N on O's site next to interstitial H in bixbyite In2O3 (space group Ia-3) (net spin 0 μB at charge +2 and 1 μB at charge +1, in a metastable form at charge +2) was studied in HSE06 (remark: one charge is never the lowest (negative U); a lower electronic state was found; one vibration describes it poorly; such values missed their lab check), where its dimensionless Huang–Rhys coupling constant S for the defect relaxing in charge state +2 from its charge +1 geometry equals 34, its energy of the effective phonon mode at charge +2, 1D configuration coordinate for the +2/+1 transition equals 60 meV and its energy of the effective phonon mode at charge +1, 1D configuration coordinate for the +2/+1 transition equals 37 meV.
Within r2SCAN on HSE06 geometries, substitutional P on the Si site neighboring interstitial F in 4H-silicon carbide (space group P63mc) (4H polytype, charge +1, spin 1/2, on the quasi-cubic site of Si, about C1 symmetry, nucleus: F with 1 Si at 1.64 Å, part of the defect, 2.02 Å from the atom with the most spin) (remark: this charge is never the stable one; in a test radical the isotropic part was over 25% off the all-electron value) is found to have an a_iso(¹⁹F) of 712 MHz and an axial component b of the fluorine-19 hyperfine interaction (A∥ = a_iso + 2b) of 152 MHz.
Within DLPNO-CCSD(T)/CBS//B3LYP-D4 plus ωB97M-V/SMD solvation, the aqueous reaction with reactants H2O and GeF2(OH)(GeH3) and products GeH4 and GeF2(OH)2 (1 mol dm⁻³ in pure water, undissociated forms, no explicit solvent) (remark: checked against only a few measurements) is found to have a ΔG at 25 °C of 15.1 kJ/mol.
Within ωB97M-V/SMD//B3LYP-D4 with no outer waters, aqueous [Mn(HSO4)(H2O)5]⁺ (octahedral, sextet, ligand bound by 1 sulfuryl O, protonated at sulfuryl O; ligand, in any protonation state: sulfate) is found to have an IAO charge on Mn of 1.47 e, an intrinsic atomic orbital charge on the hydrogen sulfate ligand of -0.92 e, an average net charge per water ligand from IAO population analysis of 0.09 e, a net atomic charge of the most positive H from IAO population analysis of 0.441 e and a spin population on Mn of 4.81.